Calculated properties

Boltzmann equation in r²SCAN, with Nb's mass set to 50.9 gives NbBO₄ [I4₁/amd, No. 141] (temperature: 300, grain: 20, mass of: Nb, mass: 50.9) a mean lattice thermal conductivity at 300 K by the Boltzmann equation in r2SCAN, with one element's mass changed of 47.01 W/(m K), a lattice thermal conductivity in its best direction at 300 K by the Boltzmann equation in r2SCAN, with one element's mass changed of 58.14 W/(m K), a lattice thermal conductivity in its worst direction at 300 K by the Boltzmann equation in r2SCAN, with one element's mass changed of 41.44 W/(m K), a ratio of the best direction's lattice thermal conductivity to the worst's at 300 K by the Boltzmann equation in r2SCAN, with one element's mass changed of 1.40, a mean lattice thermal conductivity with one isotope of each element at 300 K by the Boltzmann equation in r2SCAN, with one element's mass changed of 47.27 W/(m K) and a mean width of the phonons, as a share of their frequency, at 300 K by the Boltzmann equation in r2SCAN, with one element's mass changed of 0.6 %.